DFT results

Compound & Symmetry & Case & Theory & Remark & Result \\
\hline
Hf$_3$ZrSe$_4$Te$_4$ & - & isolated sheet, biaxially strained in plane by +3% & r²SCAN & doubtful & ionization potential 5.20 eV \\
ordered PbS$_{0.25}$Se$_{0.75}$ & Pmm2, No. 25 & initial symmetry Pmm2 & rev-vdW-DF2 & - & energy of formation -0.59 eV per atom \\
Au$_2$Cl$_3$ & R$\bar{3}$c, No. 167 & - & DFT-LDA & - & density 7.764 g/cm³; mean distance to the nearest neighbour 2.568 Å; lattice constant a 6.614 Å; lattice constant c 16.94 Å; mean distance from the Au site to its 6 nearest neighbours 2.619 Å \\
ScInSi$_2$O$_7$ & C2, No. 5 & +2% strain applied along the [010] axis & DFT-LDA & - & energy relative to the unstrained cell 1.686 meV/atom; uniaxial stress, positive in tension 2.369 GPa \\
TaNbC & P3m1, No. 156 & -1.5% isotropic strain within the (0001) plane & GGA-PBEsol & - & density of states within about 0.2 eV of the Fermi level 0.289 states/eV per atom; energy relative to the unstrained cell 11.01 meV/atom; mean in-plane stress, positive in tension -8.609 GPa \\
NbMoTiVSi$_4$ & Pmm2, No. 25 & +2.4% isotropic strain within the (010) plane & DFT-LDA & - & volume 14.5 Å³ per atom \\
LiRuCd2 & Fm-3m & - & r²SCAN & doubtful & density of states within about 0.2 eV of the Fermi level 0.539 states/eV per atom \\
AuCdSn$_2$ & P$\bar{6}$m2, No. 187 & - & SevenNet-l3i5 (machine-learned potential) & - & energy of formation -0.07 eV per atom \\